Si2GeSn (P3m1), +1% uniaxial strain along [0001]; MACE-MPA-0 (machine-learned potential); E_strain 0.850 meV per atom; stress along the uniaxial loading direction (positive for tension) 1.099 GPa
orthorhombic silicon dioxide (Pna2_1, orthorhombic), -1.5% biaxial strain parallel to (001); HSE06@PBE; calculated E_gap 7.50 eV; vs lab value: unstrained SiO2 (quartz, P3121): band gap 9.0 eV (approximate)
cubic Ag1 Sn1 (Pm-3m, cubic); DFT (PBEsol) (remark: without LO-TO splitting); top zone-centre optical mode 91 cm-1
monoclinic Cd1 Ge2 O7 Sn1 (C2, monoclinic); GW (G0W0@PBE); calculated E_g (direct) 3.871 eV
hexagonal C7 Ge1 Si4 (P-6, hexagonal); PBE+D3(BJ) (remark: without LO-TO splitting); top zone-centre optical mode 1148 cm-1
Ge7Si (Cmm2); r2SCAN meta-GGA; cell length a 7.941 Å; b-axis length 13.12 Å; lattice constant c 6.876 Å; ρ_calc 4.973 g/cc; average nearest-neighbor distance ⟨d_NN⟩ 2.417 Å; shortest Ge–neighbor distance in the first coordination shell 2.396 Å
wurtzite magnesia, in the unit cell of ZnO; DFT (PBEsol); G_VRH 49.01 GPa; VRH Young's modulus 130.0 GPa; elastic stiffness constant C11 198.9 GPa; elastic stiffness constant C12 102.4 GPa; elastic stiffness constant C13 86.44 GPa; vs lab value: MgO (periclase, Fm-3m): shear modulus 131 GPa (298 K, isotropic aggregate (VRH)); unstrained MgO (Fm-3m): Young's modulus 332 GPa (polycrystal)
tetragonal iron digermanide (P4/mmm, tetragonal); DFT (PBE); net spin moment 0.05 Bohr magnetons per atom
rhombohedral ordered NaTa0.5Nb0.5O3 (R3, rhombohedral); r2SCAN meta-GGA; electron band mass 0.64 m_0
SrAlSnH (P3m1); DFT (PBEsol); average volume per atom 21.5 Å3/atom
monoclinic As1 Cl8 Ta1 (P2, monoclinic); HSE06@PBE; calculated E_g (direct) 3.433 eV
cubic ordered Sc0.25Ga0.75N (Pm-3m, cubic); DFT (PBE); longitudinal wave velocity of the polycrystalline aggregate 7.693 km s⁻¹; v_t (polycrystal) 4.565 km s⁻¹; θ_D from elastic constants 690.8 K
tetragonal Fe1 Mn1 Ni9 Pt1 (P4mm, tetragonal), +2% biaxial strain parallel to (110); DFT (PBE); net spin moment 1.01 Bohr magnetons per atom
tetragonal ordered Hf0.25Zr0.75O2 (P-4m2, tetragonal), +2% [110] uniaxial strain; PW91; calculated E_gap 3.96 eV
tetragonal Cu1 Ga8 Lu2 (P4/mmm, tetragonal); PW91; average volume per atom 18.3 Å3/atom
trigonal ordered Sn0.625Si0.375 (P3m1, trigonal); PET-OMAD-S (machine-learned potential); enthalpy of formation 0.15 eV per atom
orthorhombic Nb3 W2 (Fmmm, orthorhombic); PET-OMAD-S (machine-learned potential) (remark: without LO-TO splitting); top zone-centre optical mode 198 cm-1
orthorhombic Co1 Mn1 Y1 (Imma, orthorhombic); DFT (PBEsol); cell length a 5.066 Å; b-axis length 5.198 Å; lattice constant c 6.920 Å; ρ_calc 7.391 g/cc; average nearest-neighbor distance ⟨d_NN⟩ 2.633 Å; shortest Co–neighbor distance in the first coordination shell 2.507 Å
cubic bismuth monoselenide (F-43m, cubic); PBE+D3(BJ); enthalpy of formation 0.14 eV per atom; vs lab value: BiSe (P-3m1): formation enthalpy -48.1 kJ/mol (298.15 K, direct synthesis calorimetry)
orthorhombic ordered Sn0.5Ge0.5 (F222, orthorhombic), -3.6% biaxial strain parallel to (100); DFT (PBEsol); average volume per atom 21.9 Å3/atom
orthorhombic tungsten semicarbide; RPBE; calculated E_gap 0.00 eV; vs lab value: band gap 0 eV (orthorhombic, metallic, no gap)
hexagonal molybdenum phosphide, +2.4% biaxial strain parallel to (0001); DFT (PBEsol); electronic density of states near the Fermi level (within about 0.2 eV) 0.453 states/eV per atom; ⟨v_F⟩ 5.547 10⁵ m/s; E_strain 18.84 meV per atom; average in-plane normal stress (+ tensile, − compressive) 8.673 GPa
tetragonal ordered Sn0.5Ge0.5O2 (P-42_1m, tetragonal); PBE+D3; average volume per atom 11.3 Å3/atom
tetragonal Eu2 Os3 Tl10 (P4/mbm, tetragonal); PBE+U; enthalpy of formation 0.39 eV per atom